Relaxed structures from a DFT study of the etch step (*Ge)SiH2F + HCl(g) → *GeH + SiH2ClF(g) (HCl breaking the last Si-Ge back bond) on Ge(111), with one H on each top Ge atom

They can include metastable forms, forms that only their symmetry keeps from distorting, and reference structures, such as a clean host or a free molecule. Many lattices were held, and may come from another functional. Learned potentials proposed many of the starting structures, and made any amorphous part.

A slab (1 Cl, 1 F, 54 Ge, 20 H and 1 Si atoms), relaxed in r2SCAN+rVV10 with the first 27 atoms held:
77
Lattice="11.9997 0 0 -5.9999 10.3921 0 0 0 27.5" pbc="T T F"
H 0 0 6
H 4 0 6
H 8 0 6
H -2 3.464 6
H 2 3.464 6
H 6 3.464 6
H -4 6.928 6
H 0 6.928 6
H 4 6.928 6
Ge 0 0 7.541
Ge 4 0 7.541
Ge 8 0 7.541
Ge -2 3.464 7.541
Ge 2 3.464 7.541
Ge 6 3.464 7.541
Ge -4 6.928 7.541
Ge 0 6.928 7.541
Ge 4 6.928 7.541
Ge 0 2.309 8.358
Ge 4 2.309 8.358
Ge 8 2.309 8.358
Ge -2 5.773 8.358
Ge 2 5.773 8.358
Ge 6 5.773 8.358
Ge -4 9.237 8.358
Ge 0 9.237 8.358
Ge 4 9.237 8.358
Ge 0 2.312 10.797
Ge 4.001 2.308 10.794
Ge 8 2.308 10.791
Ge -1.995 5.771 10.797
Ge 1.996 5.77 10.798
Ge 6 5.773 10.796
Ge -3.996 9.239 10.797
Ge 0.002 9.239 10.794
Ge 4.001 9.236 10.796
Ge 2.002 1.155 11.612
Ge 6.002 1.154 11.613
Ge 10 1.154 11.608
Ge 0.001 4.617 11.634
Ge 4 4.616 11.611
Ge 8.002 4.616 11.607
Ge -1.995 8.081 11.612
Ge 2.001 8.08 11.612
Ge 6.004 8.082 11.615
Ge 9.997 1.154 14.048
Ge 8.001 4.606 14.049
Ge 2.004 1.158 14.054
Ge 5.998 1.152 14.056
Ge 0.004 4.615 14.082
Ge 4 4.623 14.055
Ge -1.98 8.086 14.056
Ge 2.009 8.08 14.056
Ge 6.001 8.093 14.062
Ge 0.001 0.013 14.843
Ge 5.999 3.462 14.845
Ge -3.987 6.922 14.808
Ge 2.002 10.391 14.844
Ge 4 0 14.851
Ge 2.009 3.46 14.858
Ge 9.999 3.457 14.854
Ge 0.012 6.926 14.86
Ge 4.01 6.93 14.866
H -0.009 0.021 16.39
H 8.006 0.001 16.394
H 2.02 3.434 16.404
H 9.982 3.443 16.403
H 6.009 3.459 16.395
H -3.961 6.877 16.369
H 0.012 6.945 16.408
H -1.999 10.386 16.401
Si 3.976 6.863 17.242
F 2.754 5.909 17.667
H -4.422 8.021 17.651
H 5.223 6.27 17.78
H 3.741 8.2 17.836
Cl -4.79 8.764 18.64

A slab (1 Cl, 1 F, 54 Ge, 20 H and 1 Si atoms), relaxed in r2SCAN+rVV10 with the first 27 atoms held:
77
Lattice="11.9997 0 0 -5.9999 10.3921 0 0 0 27.5" pbc="T T F"
H 0 0 6
H 4 0 6
H 8 0 6
H -2 3.464 6
H 2 3.464 6
H 6 3.464 6
H -4 6.928 6
H 0 6.928 6
H 4 6.928 6
Ge 0 0 7.541
Ge 4 0 7.541
Ge 8 0 7.541
Ge -2 3.464 7.541
Ge 2 3.464 7.541
Ge 6 3.464 7.541
Ge -4 6.928 7.541
Ge 0 6.928 7.541
Ge 4 6.928 7.541
Ge 0 2.309 8.358
Ge 4 2.309 8.358
Ge 8 2.309 8.358
Ge -2 5.773 8.358
Ge 2 5.773 8.358
Ge 6 5.773 8.358
Ge -4 9.237 8.358
Ge 0 9.237 8.358
Ge 4 9.237 8.358
Ge 0 2.314 10.795
Ge 4.003 2.311 10.793
Ge 8 2.312 10.793
Ge -1.998 5.776 10.795
Ge 1.997 5.779 10.797
Ge 6.002 5.776 10.793
Ge -3.998 9.242 10.794
Ge 0.001 9.24 10.797
Ge 3.996 9.241 10.796
Ge 2.002 1.16 11.609
Ge 6.003 1.157 11.615
Ge 10 1.159 11.611
Ge 0.001 4.622 11.621
Ge 4.001 4.622 11.602
Ge 8.002 4.621 11.612
Ge -1.999 8.085 11.614
Ge 2 8.086 11.627
Ge 6 8.087 11.608
Ge 4.003 4.623 14.04
Ge 2.006 1.161 14.051
Ge 6.004 1.159 14.058
Ge 9.998 1.161 14.054
Ge -0.002 4.626 14.064
Ge 8 4.623 14.056
Ge -1.996 8.088 14.058
Ge 1.999 8.091 14.075
Ge 6.004 8.094 14.051
Ge 0.005 0.012 14.834
Ge 4.004 0.006 14.844
Ge -1.999 3.468 14.848
Ge 2.005 3.472 14.835
Ge 6 3.47 14.84
Ge -3.999 6.933 14.839
Ge 4.008 6.93 14.821
Ge 8.003 0.009 14.857
Ge -0.001 6.932 14.857
H 0.019 0.024 16.383
H 4.009 0.002 16.395
H 8.008 0.021 16.406
H 2.021 3.474 16.387
H 5.992 3.48 16.391
H 9.998 3.462 16.398
H -0.017 6.924 16.404
H 4.03 6.898 16.364
H 7.997 6.931 16.39
F 1.933 7.852 18.129
Cl 4.58 9.045 18.666
H 3.738 6.299 18.858
Si 3.175 7.637 19.099
H 2.721 7.833 20.486

A slab (1 Cl, 1 F, 54 Ge, 20 H and 1 Si atoms), relaxed in r2SCAN+rVV10 with the first 27 atoms held:
77
Lattice="11.9997 0 0 -5.9999 10.3921 0 0 0 27.5" pbc="T T F"
H 0 0 6
H 4 0 6
H 8 0 6
H -2 3.464 6
H 2 3.464 6
H 6 3.464 6
H -4 6.928 6
H 0 6.928 6
H 4 6.928 6
Ge 0 0 7.541
Ge 4 0 7.541
Ge 8 0 7.541
Ge -2 3.464 7.541
Ge 2 3.464 7.541
Ge 6 3.464 7.541
Ge -4 6.928 7.541
Ge 0 6.928 7.541
Ge 4 6.928 7.541
Ge 0 2.309 8.358
Ge 4 2.309 8.358
Ge 8 2.309 8.358
Ge -2 5.773 8.358
Ge 2 5.773 8.358
Ge 6 5.773 8.358
Ge -4 9.237 8.358
Ge 0 9.237 8.358
Ge 4 9.237 8.358
Ge 0.004 2.309 10.796
Ge 3.998 2.306 10.795
Ge 8.001 2.308 10.79
Ge -2.001 5.774 10.796
Ge 1.999 5.772 10.793
Ge 5.999 5.774 10.795
Ge -3.996 9.239 10.8
Ge -0.003 9.234 10.794
Ge 4.003 9.236 10.794
Ge 2.002 1.154 11.627
Ge 6.002 1.152 11.606
Ge 10.002 1.154 11.607
Ge 0.001 4.618 11.613
Ge 4 4.615 11.608
Ge 7.999 4.615 11.606
Ge -1.999 8.08 11.626
Ge 2.001 8.081 11.604
Ge 6.004 8.082 11.619
Ge 5.999 1.151 14.045
Ge 9.999 1.152 14.046
Ge 3.999 4.612 14.05
Ge 7.998 4.616 14.046
Ge 1.999 8.078 14.046
Ge 2.001 1.15 14.073
Ge -0.003 4.614 14.056
Ge -2.001 8.083 14.074
Ge 6.005 8.083 14.066
Ge 1.999 3.463 14.85
Ge 6.004 3.459 14.838
Ge 9.996 3.459 14.838
Ge 0.005 6.922 14.844
Ge 3.999 6.922 14.848
Ge 2.002 10.388 14.834
Ge 4.009 0.002 14.853
Ge 11.993 0.002 14.851
Ge 8.001 6.916 14.853
H 4.049 0.021 16.398
H 11.966 0.014 16.398
H 2.006 3.477 16.4
H 6.011 3.458 16.389
H 9.997 3.456 16.388
H 0.026 6.917 16.395
H 8 6.877 16.399
H 2.008 10.388 16.384
Si 3.99 6.909 17.228
H 4.047 5.537 17.785
H 2.828 7.637 17.79
F 5.314 7.677 17.764
H 6.98 8.623 18.201
Cl -3.926 9.248 18.46

A slab (1 Cl, 1 F, 54 Ge, 20 H and 1 Si atoms), relaxed in r2SCAN+rVV10 with the first 27 atoms held:
77
Lattice="11.9997 0 0 -5.9999 10.3921 0 0 0 27.5" pbc="T T F"
H 0 0 6
H 4 0 6
H 8 0 6
H -2 3.464 6
H 2 3.464 6
H 6 3.464 6
H -4 6.928 6
H 0 6.928 6
H 4 6.928 6
Ge 0 0 7.541
Ge 4 0 7.541
Ge 8 0 7.541
Ge -2 3.464 7.541
Ge 2 3.464 7.541
Ge 6 3.464 7.541
Ge -4 6.928 7.541
Ge 0 6.928 7.541
Ge 4 6.928 7.541
Ge 0 2.309 8.358
Ge 4 2.309 8.358
Ge 8 2.309 8.358
Ge -2 5.773 8.358
Ge 2 5.773 8.358
Ge 6 5.773 8.358
Ge -4 9.237 8.358
Ge 0 9.237 8.358
Ge 4 9.237 8.358
Ge 0.002 2.312 10.796
Ge 3.998 2.31 10.795
Ge 7.997 2.304 10.791
Ge -1.999 5.77 10.796
Ge 1.999 5.775 10.797
Ge 5.997 5.771 10.794
Ge -4 9.24 10.795
Ge 0 9.237 10.795
Ge 3.999 9.238 10.794
Ge 2.001 1.155 11.618
Ge 5.998 1.153 11.615
Ge 10 1.156 11.608
Ge 0.003 4.619 11.623
Ge 3.999 4.618 11.615
Ge 7.999 4.612 11.603
Ge -1.999 8.08 11.612
Ge 2.001 8.083 11.614
Ge 6.001 8.08 11.608
Ge 9.995 1.154 14.048
Ge 8 4.6 14.045
Ge 5.996 1.15 14.059
Ge 2.001 1.158 14.061
Ge 0.004 4.618 14.068
Ge 4 4.62 14.059
Ge -1.985 8.087 14.056
Ge 2.007 8.082 14.058
Ge 5.997 8.089 14.053
Ge -0.004 0.009 14.837
Ge 8.001 0 14.846
Ge -1.997 3.46 14.847
Ge 5.999 3.46 14.848
Ge -3.992 6.916 14.801
Ge 3.998 -0.001 14.855
Ge 2.004 3.463 14.857
Ge 0.01 6.926 14.855
Ge 4.007 6.927 14.861
H 8.007 0.004 16.395
H 11.978 0.009 16.384
H 2.01 3.454 16.404
H 6.012 3.462 16.398
H 9.993 3.456 16.396
H 0.011 6.933 16.404
H 8.025 6.86 16.363
H -1.989 10.385 16.403
Si 4.087 6.913 17.235
H -4.127 8.092 17.583
H 5.394 6.397 17.709
F 2.943 5.927 17.779
H 3.839 8.261 17.799
Cl -4.283 9.002 18.485

A slab (1 Cl, 1 F, 54 Ge, 20 H and 1 Si atoms), relaxed in r2SCAN+rVV10 with the first 27 atoms held:
77
Lattice="11.9997 0 0 -5.9999 10.3921 0 0 0 27.5" pbc="T T F"
H 0 0 6
H 4 0 6
H 8 0 6
H -2 3.464 6
H 2 3.464 6
H 6 3.464 6
H -4 6.928 6
H 0 6.928 6
H 4 6.928 6
Ge 0 0 7.541
Ge 4 0 7.541
Ge 8 0 7.541
Ge -2 3.464 7.541
Ge 2 3.464 7.541
Ge 6 3.464 7.541
Ge -4 6.928 7.541
Ge 0 6.928 7.541
Ge 4 6.928 7.541
Ge 0 2.309 8.358
Ge 4 2.309 8.358
Ge 8 2.309 8.358
Ge -2 5.773 8.358
Ge 2 5.773 8.358
Ge 6 5.773 8.358
Ge -4 9.237 8.358
Ge 0 9.237 8.358
Ge 4 9.237 8.358
Ge -0.001 2.315 10.797
Ge 3.999 2.311 10.795
Ge 7.997 2.307 10.794
Ge -1.999 5.772 10.796
Ge 1.998 5.774 10.797
Ge 5.997 5.771 10.794
Ge -3.999 9.241 10.794
Ge 0 9.236 10.794
Ge 3.997 9.238 10.794
Ge 2 1.158 11.611
Ge 5.998 1.152 11.615
Ge 10 1.155 11.613
Ge 0.001 4.621 11.627
Ge 3.999 4.618 11.617
Ge 7.999 4.615 11.609
Ge -2 8.082 11.609
Ge 2.001 8.082 11.614
Ge 6.001 8.082 11.602
Ge 6.002 8.08 14.044
Ge 2.006 1.161 14.053
Ge 6.001 1.152 14.06
Ge 9.993 1.157 14.056
Ge 0.001 4.619 14.073
Ge 4 4.62 14.062
Ge 8 4.609 14.05
Ge -1.991 8.082 14.052
Ge 2.006 8.078 14.058
Ge 0.002 0.003 14.823
Ge 6.001 3.462 14.85
Ge -3.992 6.92 14.823
Ge -1.999 10.389 14.844
Ge -2 3.463 14.852
Ge 2.003 3.464 14.857
Ge 0.005 6.929 14.857
Ge 4.01 6.929 14.862
Ge 2.002 10.387 14.851
H -0.001 0.001 16.376
H 2.013 3.447 16.405
H 6.012 3.457 16.4
H 9.992 3.457 16.401
H 0.004 6.941 16.405
H 8.008 6.912 16.375
H -2.001 10.383 16.395
H 2.005 10.39 16.4
Si 4.055 6.936 17.236
H -4.399 9.059 17.442
F 2.761 6.144 17.764
H 5.259 6.241 17.75
H 3.997 8.317 17.773
Cl -4.277 9.031 18.717
